Relaxed structures from a DFT study of interstitial B at the coincidence interface of B20 CoSi(001) with two sheets of graphene

They can include metastable forms and reference structures, such as a clean host or a free molecule. Learned potentials proposed many of the starting structures, and made any amorphous part.

A periodic cell (BC60Co48Si48), relaxed in r2SCAN+rVV10 with the first 46 atoms held:
157
Lattice="8.7486 0 0 0 8.7486 0 1.9064 1.4703 21.3063" pbc="T T T"
C 3.593 1.201 15.536
C 2.238 1.596 15.544
C 1.842 2.95 15.548
C 3.99 8.596 15.549
C 5.925 1.786 15.564
C 4.571 2.179 15.555
C 8.259 2.369 15.584
C 6.903 2.764 15.576
C 9.238 3.348 15.565
C 4.177 3.535 15.566
C 2.821 3.928 15.556
C 6.508 4.119 15.555
C 5.155 4.514 15.559
C 8.843 4.702 15.559
C 7.488 5.097 15.554
C 2.426 5.284 15.564
C 9.821 5.679 15.573
C 4.761 5.868 15.554
C 3.407 6.262 15.568
C 7.092 6.451 15.572
C 5.738 6.847 15.556
C 9.427 7.034 15.595
C 8.072 7.43 15.605
C 3.01 7.617 15.573
C 1.655 8.012 15.579
C 5.343 8.201 15.555
C 7.677 8.786 15.586
C 6.32 9.18 15.57
C 10.008 9.366 15.568
C 8.655 9.762 15.577
Co 3.533 2.921 18.769
Co 7.903 2.899 18.754
Si 2.714 5.113 18.761
Si 7.092 5.099 18.757
Co 3.523 7.294 18.759
Co 7.903 7.28 18.751
Si 2.715 9.491 18.763
Si 7.088 9.472 18.757
Si 5.713 2.848 19.347
Si 10.085 2.848 19.347
Si 5.711 7.226 19.334
Si 10.083 7.224 19.342
Co 4.876 5.074 19.565
Co 9.248 5.068 19.566
Co 4.873 9.445 19.571
Co 9.249 9.444 19.57
Co 3.855 0.489 0.421
Co 8.229 0.489 0.421
Si 2.975 2.717 0.366
Si 7.35 2.716 0.368
Co 3.855 4.863 0.42
Co 8.229 4.863 0.42
Si 2.976 7.09 0.368
Si 7.349 7.09 0.368
Co 1.654 1.4 1.708
Co 6.029 1.399 1.705
Co 1.654 5.774 1.707
Co 6.029 5.772 1.705
Si 0.788 3.544 1.754
Si 5.161 3.543 1.752
Si 0.788 7.918 1.754
Si 5.162 7.917 1.752
Si 3.795 1.355 2.561
Si 8.171 1.355 2.562
Co 2.925 3.589 2.611
Co 7.3 3.589 2.61
Si 3.794 5.729 2.561
Si 8.17 5.728 2.56
Co 2.925 7.964 2.613
Co 7.301 7.964 2.611
Si 1.607 0.536 3.942
Si 5.982 0.537 3.938
Co 0.739 2.675 3.893
Co 5.111 2.674 3.889
Si 1.609 4.911 3.943
Si 5.98 4.908 3.935
Co 0.738 7.048 3.891
Co 5.11 7.05 3.889
Si 2.971 2.718 4.749
Si 7.35 2.721 4.746
Si 7.349 7.098 4.745
Co 3.841 0.493 4.794
Co 8.214 0.492 4.798
Co 3.838 4.865 4.791
Co 8.217 4.866 4.798
Si 2.973 7.094 4.752
Co 1.657 1.401 6.087
Co 6.042 1.405 6.08
Si 5.161 3.549 6.129
Si 0.782 3.552 6.146
Co 1.655 5.781 6.092
Co 6.041 5.778 6.064
Si 0.785 7.926 6.138
Si 5.163 7.929 6.126
Si 3.8 1.345 6.943
Co 2.923 3.568 6.947
Co 7.294 3.587 6.947
Si 3.792 5.71 6.938
Si 8.177 5.737 6.937
Si 8.169 1.353 6.956
Co 2.918 7.949 6.959
Co 7.304 7.947 6.957
Co 5.159 2.662 8.241
Co 5.122 7.033 8.211
Co 0.764 2.675 8.264
Co 0.795 7.024 8.329
Si 1.656 4.855 8.493
Si 5.997 4.872 8.451
Si 1.631 9.279 8.453
Si 5.995 9.277 8.466
Co 3.82 4.818 9.046
Si 7.218 7.042 9.047
Co 3.813 9.204 9.043
Si 3.003 2.634 9.059
Si 7.366 2.648 9.077
Co 8.228 4.897 9.063
Si 3.005 7.002 9.071
Co 8.191 9.186 9.054
B 8.873 6.425 10.076
C 8.977 6.551 11.82
C 1.612 6.155 12.073
C 8.585 7.931 12.121
C 2.758 2.082 12.235
C 9.758 3.831 12.216
C 3.347 4.412 12.228
C 1.994 4.809 12.158
C 7.999 5.569 12.215
C 3.931 6.742 12.246
C 2.576 7.135 12.162
C 6.259 7.328 12.223
C 4.911 7.721 12.237
C 7.241 8.315 12.221
C 2.175 8.496 12.178
C 9.564 8.895 12.198
C 4.511 9.077 12.217
C 3.151 9.471 12.208
C 6.842 0.916 12.304
C 5.487 1.308 12.285
C 9.171 1.501 12.284
C 7.82 1.896 12.333
C 1.402 2.483 12.252
C 5.092 2.661 12.311
C 3.74 3.055 12.267
C 6.07 3.64 12.349
C 8.399 4.233 12.291
C 5.68 4.993 12.325
C 4.326 5.391 12.263
C 6.661 5.969 12.282
C 7.424 3.25 12.362
Si 3.523 2.02 20.865
Si 7.896 2.015 20.861
Co 2.641 4.163 20.856
Co 7.016 4.157 20.855
Si 3.523 6.395 20.861
Si 7.896 6.39 20.858
Co 2.64 8.535 20.856
Co 7.016 8.53 20.854

A periodic cell (BC60Co48Si48), relaxed in r2SCAN+rVV10 with the first 46 atoms held:
157
Lattice="8.7486 0 0 0 8.7486 0 1.9064 1.4703 21.3063" pbc="T T T"
C 3.593 1.201 15.536
C 2.238 1.596 15.544
C 1.842 2.95 15.548
C 3.99 8.596 15.549
C 5.925 1.786 15.564
C 4.571 2.179 15.555
C 8.259 2.369 15.584
C 6.903 2.764 15.576
C 9.238 3.348 15.565
C 4.177 3.535 15.566
C 2.821 3.928 15.556
C 6.508 4.119 15.555
C 5.155 4.514 15.559
C 8.843 4.702 15.559
C 7.488 5.097 15.554
C 2.426 5.284 15.564
C 9.821 5.679 15.573
C 4.761 5.868 15.554
C 3.407 6.262 15.568
C 7.092 6.451 15.572
C 5.738 6.847 15.556
C 9.427 7.034 15.595
C 8.072 7.43 15.605
C 3.01 7.617 15.573
C 1.655 8.012 15.579
C 5.343 8.201 15.555
C 7.677 8.786 15.586
C 6.32 9.18 15.57
C 10.008 9.366 15.568
C 8.655 9.762 15.577
Co 3.533 2.921 18.769
Co 7.903 2.899 18.754
Si 2.714 5.113 18.761
Si 7.092 5.099 18.757
Co 3.523 7.294 18.759
Co 7.903 7.28 18.751
Si 2.715 9.491 18.763
Si 7.088 9.472 18.757
Si 5.713 2.848 19.347
Si 10.085 2.848 19.347
Si 5.711 7.226 19.334
Si 10.083 7.224 19.342
Co 4.876 5.074 19.565
Co 9.248 5.068 19.566
Co 4.873 9.445 19.571
Co 9.249 9.444 19.57
Co 3.854 0.489 0.412
Co 8.228 0.49 0.409
Si 2.976 2.718 0.359
Si 7.348 2.716 0.359
Co 3.854 4.865 0.411
Co 8.228 4.864 0.409
Si 2.976 7.088 0.361
Si 7.348 7.087 0.36
Co 1.654 1.401 1.693
Co 6.022 1.399 1.691
Si 0.79 3.547 1.739
Si 5.16 3.545 1.74
Co 1.656 5.772 1.696
Co 6.023 5.771 1.695
Si 0.786 7.917 1.734
Si 5.157 7.916 1.741
Si 8.164 1.358 2.537
Si 8.165 5.725 2.544
Si 3.795 1.355 2.55
Co 2.929 3.59 2.598
Co 7.298 3.594 2.592
Si 3.794 5.727 2.554
Co 2.927 7.959 2.598
Co 7.292 7.959 2.586
Si 1.601 0.533 3.89
Si 5.97 0.537 3.916
Co 0.734 2.684 3.866
Co 5.109 2.684 3.874
Si 1.611 4.904 3.925
Si 5.977 4.911 3.928
Co 0.741 7.037 3.857
Co 5.106 7.05 3.879
Co 8.192 0.491 4.735
Si 2.984 2.728 4.738
Si 7.339 2.726 4.716
Si 2.981 7.105 4.748
Si 7.331 7.09 4.714
Co 3.839 0.496 4.785
Co 3.842 4.869 4.798
Co 8.214 4.865 4.782
Co 1.621 1.378 5.99
Si 0.759 7.859 6.018
Co 6.024 1.411 6.051
Si 0.802 3.55 6.12
Si 5.162 3.551 6.132
Co 1.682 5.769 6.069
Co 6.04 5.782 6.07
Si 5.15 7.936 6.128
Si 8.15 1.383 6.853
Co 7.312 3.568 6.931
Si 8.174 5.715 6.932
Co 7.291 7.957 6.917
Si 3.771 1.358 6.968
Co 2.931 3.572 6.952
Si 3.802 5.735 6.953
Co 2.881 8.002 6.972
B 1.167 9.117 7.655
Co 0.85 2.59 8.23
Co 5.199 2.662 8.237
Co 0.778 7.057 8.179
Co 5.172 7.054 8.226
Si 1.653 4.889 8.469
Si 6.015 4.895 8.453
Si 6.065 9.262 8.489
Co 8.343 9.181 8.931
Si 7.429 2.616 9.029
Co 8.221 4.814 9.017
Si 7.386 7.014 9.045
Si 3.071 2.687 9.086
Co 3.836 4.867 9.067
Si 3.019 7.049 9.072
Co 3.881 9.224 9.082
Si 1.727 9.376 9.582
C 7.276 1.333 12.346
C 5.922 1.728 12.316
C 8.254 2.312 12.349
C 5.526 3.082 12.287
C 4.172 3.476 12.288
C 7.858 3.666 12.288
C 6.503 4.062 12.273
C 1.443 4.25 12.297
C 8.837 4.646 12.278
C 3.775 4.832 12.262
C 2.42 5.229 12.292
C 6.108 5.415 12.274
C 4.755 5.812 12.28
C 8.441 6.001 12.301
C 7.086 6.395 12.301
C 2.025 6.583 12.349
C 4.36 7.165 12.343
C 6.692 7.749 12.328
C 5.338 8.143 12.338
C 4.943 9.498 12.345
C 3.589 1.145 12.403
C 9.608 1.919 12.396
C 3.194 2.499 12.357
C 1.838 2.896 12.351
C 9.419 6.979 12.363
C 3.006 7.559 12.4
C 9.023 8.33 12.414
C 7.671 8.727 12.37
C 1.255 9.31 12.442
C 2.613 8.914 12.454
Co 7.016 4.157 20.849
Co 2.64 8.534 20.85
Co 7.015 8.529 20.849
Si 3.523 2.02 20.858
Si 7.894 2.014 20.855
Co 2.641 4.163 20.851
Si 3.523 6.394 20.855
Si 7.895 6.39 20.853

A periodic cell (BC60Co48Si48), relaxed in r2SCAN+rVV10 with the first 46 atoms held:
157
Lattice="8.7486 0 0 0 8.7486 0 1.9064 1.4703 21.3063" pbc="T T T"
C 3.593 1.201 15.536
C 2.238 1.596 15.544
C 1.842 2.95 15.548
C 3.99 8.596 15.549
C 5.925 1.786 15.564
C 4.571 2.179 15.555
C 8.259 2.369 15.584
C 6.903 2.764 15.576
C 9.238 3.348 15.565
C 4.177 3.535 15.566
C 2.821 3.928 15.556
C 6.508 4.119 15.555
C 5.155 4.514 15.559
C 8.843 4.702 15.559
C 7.488 5.097 15.554
C 2.426 5.284 15.564
C 9.821 5.679 15.573
C 4.761 5.868 15.554
C 3.407 6.262 15.568
C 7.092 6.451 15.572
C 5.738 6.847 15.556
C 9.427 7.034 15.595
C 8.072 7.43 15.605
C 3.01 7.617 15.573
C 1.655 8.012 15.579
C 5.343 8.201 15.555
C 7.677 8.786 15.586
C 6.32 9.18 15.57
C 10.008 9.366 15.568
C 8.655 9.762 15.577
Co 3.533 2.921 18.769
Co 7.903 2.899 18.754
Si 2.714 5.113 18.761
Si 7.092 5.099 18.757
Co 3.523 7.294 18.759
Co 7.903 7.28 18.751
Si 2.715 9.491 18.763
Si 7.088 9.472 18.757
Si 5.713 2.848 19.347
Si 10.085 2.848 19.347
Si 5.711 7.226 19.334
Si 10.083 7.224 19.342
Co 4.876 5.074 19.565
Co 9.248 5.068 19.566
Co 4.873 9.445 19.571
Co 9.249 9.444 19.57
Co 3.854 0.49 0.41
Co 8.228 0.49 0.409
Si 2.975 2.718 0.357
Si 7.349 2.717 0.359
Co 3.854 4.867 0.408
Co 8.228 4.867 0.408
Si 2.975 7.091 0.36
Si 7.348 7.091 0.36
Co 1.653 1.401 1.691
Co 6.026 1.399 1.691
Si 0.787 3.549 1.735
Si 5.161 3.547 1.734
Co 1.651 5.777 1.693
Co 6.025 5.775 1.691
Si 0.786 7.92 1.741
Si 5.158 7.918 1.741
Si 3.793 1.357 2.543
Si 8.167 1.357 2.541
Si 3.793 5.735 2.545
Si 8.167 5.734 2.543
Co 2.925 3.597 2.587
Co 7.298 3.593 2.589
Co 2.925 7.964 2.596
Co 7.297 7.963 2.592
Si 1.602 0.534 3.906
Si 5.975 0.533 3.914
Co 0.736 2.682 3.861
Co 5.111 2.681 3.862
Si 1.606 4.921 3.915
Si 5.976 4.915 3.915
Co 0.731 7.055 3.876
Co 5.101 7.052 3.877
Si 2.98 2.734 4.708
Si 7.344 2.721 4.714
Si 2.965 7.109 4.747
Si 7.339 7.097 4.728
Co 3.836 0.488 4.774
Co 8.214 0.487 4.759
Co 3.841 4.874 4.772
Co 8.204 4.873 4.762
Co 1.669 1.435 6.021
Co 6.036 1.397 6.036
Si 5.161 3.548 6.109
Si 0.79 3.579 6.076
Co 1.665 5.78 6.055
Co 6.024 5.779 6.055
Si 0.763 7.928 6.144
Si 5.141 7.927 6.129
Si 8.169 1.347 6.872
Si 3.82 1.362 6.887
Co 2.933 3.593 6.906
Co 7.288 3.558 6.918
Si 3.797 5.727 6.923
Si 8.148 5.695 6.912
Co 7.288 7.949 6.928
Co 2.86 7.96 6.982
B 1.887 0.993 7.974
Co 0.807 2.658 8.134
Co 5.167 2.637 8.214
Co 0.746 6.945 8.224
Co 5.15 7.046 8.232
Si 5.998 4.871 8.428
Si 1.632 4.845 8.467
Si 6.01 9.242 8.508
Co 8.319 9.166 8.908
Si 7.415 2.576 9.015
Co 3.838 4.806 9.032
Co 8.176 4.773 9.007
Si 7.348 6.984 9.033
Co 3.686 9.264 8.975
Si 3.007 2.679 9.053
Si 3.043 6.908 9.081
Si 1.587 8.634 9.641
C 7.278 1.28 12.349
C 5.923 1.675 12.311
C 8.257 2.259 12.344
C 3.195 2.446 12.343
C 1.84 2.842 12.337
C 5.528 3.029 12.28
C 4.173 3.423 12.283
C 7.86 3.613 12.286
C 6.505 4.009 12.272
C 1.445 4.197 12.301
C 8.839 4.593 12.288
C 3.777 4.779 12.273
C 2.422 5.176 12.311
C 6.11 5.363 12.284
C 4.757 5.759 12.296
C 8.443 5.948 12.325
C 7.088 6.342 12.32
C 6.693 7.696 12.346
C 4.945 9.445 12.347
C 3.591 1.092 12.396
C 9.61 1.866 12.39
C 2.028 6.529 12.386
C 9.421 6.925 12.401
C 4.361 7.112 12.362
C 3.009 7.507 12.43
C 5.339 8.091 12.35
C 9.024 8.278 12.446
C 7.672 8.675 12.39
C 2.615 8.863 12.467
C 1.257 9.259 12.457
Co 2.64 4.163 20.85
Co 7.016 4.158 20.848
Co 2.639 8.536 20.85
Co 7.014 8.531 20.848
Si 3.522 2.02 20.858
Si 7.895 2.015 20.854
Si 3.523 6.396 20.854
Si 7.896 6.392 20.851
